Crystal & Symmetry & System & Theory & Result \\
\hline
(11-20) ordered Na₀.₇₅Li₀.₂₅S surface & P-6m2 & slab thickness = 8.6 Å & DFT-PBEsol & average distance from each atom to its closest neighbor 2.409 Å; film thickness measured between the outermost atomic centers 6.857 Å; minimum interatomic distance 2.147 Å \\
(110) B2 FeCo surface & Pm-3m & slab thickness = 16.1 Å & DFT-PBE & average distance from each atom to its closest neighbor 2.439 Å; film thickness measured between the outermost atomic centers 14.17 Å; minimum interatomic distance 2.362 Å \\
(001) orthorhombic InS surface & - & slab thickness = 5.9 Å & DFT-PBEsol & average distance from each atom to its closest neighbor 2.430 Å; film thickness measured between the outermost atomic centers 4.135 Å; minimum interatomic distance 2.356 Å \\
(100) LiCoAs surface & P4/nmm & slab thickness = 5.6 Å & DFT-PBE & average distance from each atom to its closest neighbor 2.425 Å; film thickness measured between the outermost atomic centers 4.017 Å; minimum interatomic distance 2.257 Å \\
ordered Mg₀.₅Zn₀.₅Sn₃O₄ & - & two-dimensional crystal & DFT-PBEsol & average distance from each atom to its closest neighbor 2.096 Å; distance between the outermost atomic planes 2.404 Å; lattice parameter along the a axis 7.727 Å; b 15.14 Å; mean separation ⟨d⟩ between magnesium and its 4 closest neighbors 1.987 Å; mean separation ⟨d⟩ between zinc and its 4 closest neighbors 1.989 Å \\
(100) ordered SrCaSi₀.₅Ge₀.₅ surface & Pmn2₁ & slab thickness = 4.9 Å & DFT-PBEsol & average distance from each atom to its closest neighbor 2.933 Å; film thickness measured between the outermost atomic centers 3.018 Å; minimum interatomic distance 2.877 Å \\
(100) α-Pt₂Si surface & - & slab thickness = 5.9 Å & DFT-PBEsol & average distance from each atom to its closest neighbor 2.417 Å; film thickness measured between the outermost atomic centers 3.927 Å; minimum interatomic distance 2.406 Å \\
TaNbC2 & C2/m & (010) surface, 7.9 Å film & DFT-r2SCAN & average distance from each atom to its closest neighbor 2.141 Å; film thickness measured between the outermost atomic centers 6.318 Å; minimum interatomic distance 2.079 Å \\
(100) alpha-LiSiNO surface & - & slab thickness = 13.0 Å & DFT-PBEsol & average distance from each atom to its closest neighbor 1.701 Å; film thickness measured between the outermost atomic centers 11.44 Å; minimum interatomic distance 1.581 Å \\
(010) TiTaAl₄ surface & Amm2 & slab thickness = 7.8 Å & DFT-PBEsol & average distance from each atom to its closest neighbor 2.731 Å; film thickness measured between the outermost atomic centers 6.176 Å; minimum interatomic distance 2.672 Å \\
(100) In₂BAs₃ surface & Imm2 & slab thickness = 5.9 Å & DFT-PBEsol & average distance from each atom to its closest neighbor 2.255 Å; film thickness measured between the outermost atomic centers 4.515 Å; minimum interatomic distance 2.021 Å \\
(100) ordered In₀.₂₅Ga₀.₂₅Al₀.₅N surface & I-4 & slab thickness = 11.4 Å & DFT-PBEsol & average distance from each atom to its closest neighbor 1.882 Å; film thickness measured between the outermost atomic centers 10.61 Å; minimum interatomic distance 1.465 Å \\